Within a collision-limit estimate on ωB97M(2)//PBE0-D3(BJ) with Lindemann falloff, the gas-phase reaction Al(MeCp)I2 → AlI2 + MeCp (remark: not checked against measurements) is found to have a lg(k_upper / s⁻¹) at 300 °C, 100 Pa of N2 of -9.9.

the gas-phase reaction IrCp(CO)2 → Ir(CO)2 + Cp was studied in a collision-limit estimate on ωB97M(2)//PBE0-D3(BJ) with Lindemann falloff (remark: not checked against measurements; far from the other functionals; spin-orbit coupling is treated only roughly), where its lg(k_upper / s⁻¹) at 300 °C, 100 Pa of N2 equals -19.9.

the gas-phase reaction CH3NCH2 → CH2NCH2 + H was studied in a collision-limit estimate on ωB97M(2)//PBE0-D3(BJ) with Lindemann falloff (remark: not checked against measurements), where its lg(k_upper / s⁻¹) at 300 °C, 100 Pa of N2 equals -17.5.

Within a collision-limit estimate on CCSD(T)//PBE0-D3(BJ) with Lindemann falloff, the gas-phase reaction Al(N(CH3)2)2(EtCp) → Al(N(CH3)2)2 + EtCp (remark: not checked against measurements) is found to have a lg(k_upper / s⁻¹) at 300 °C, 100 Pa of N2 of -7.5.

the gas-phase reaction Zn(C2H5)(hfac) → Zn(C2H5) + hfac (hfac: hexafluoroacetylacetonate) was studied in a collision-limit estimate on ωB97M(2)//PBE0-D3(BJ) with Lindemann falloff (remark: not checked against measurements), where its lg(k_upper / s⁻¹) at 300 °C, 100 Pa of N2 equals -19.4.

the gas-phase reaction CH2CHCHCCCH2 → CH2CHCCCCH2 + H was studied in a collision-limit estimate on r2SCAN-D4//PBE0-D3(BJ) with Lindemann falloff (remark: not checked against measurements), where its lg(k_upper / s⁻¹) at 300 °C, 100 Pa of N2 equals -14.1.

Within a collision-limit estimate on PBE0-D3(BJ) with Lindemann falloff, the gas-phase reaction CH2CHCCH → CH2CCCH + H (remark: not checked against measurements) is found to have a lg(k_upper / s⁻¹) at 300 °C, 100 Pa of N2 of -18.7.

the gas-phase reaction SiCl4 → SiCl3 + Cl was studied in a collision-limit estimate on r2SCAN-D4//PBE0-D3(BJ) with Lindemann falloff (remark: not checked against measurements), where its lg(k_upper / s⁻¹) at 300 °C, 100 Pa of N2 equals -23.5.